Formula	Symmetry	System	Method	Result
NiAs-type SnCu	-	As substitutional on Cu, x_As = 25%	DFT-r2SCAN	unit cell dimension a 4.178 Å; c 5.401 Å; ⟨d⟩ from the doped site to its 8 NNs 2.940 Å; ΔV_atom/V_atom 9.843 %
Hf2ZrNb2S10	P3m1, no. 156	Bi substitutional on Nb (site 1 of 2), 1/6 substitution	rVV10	N(E) within ~0.4 eV of EF 0.377 states/eV per atom
(100)-oriented MgHfBi surface	P4/nmm, no. 129	10.8 Å thick film	vdW-DF3-opt1	work function φ 4.1 eV
(010)-oriented ScCuGa2 surface	Cmcm, no. 63	9.6 Å thick film	PET-OMAD-S (machine-learned potential)	γ_surf 1.2 J m⁻²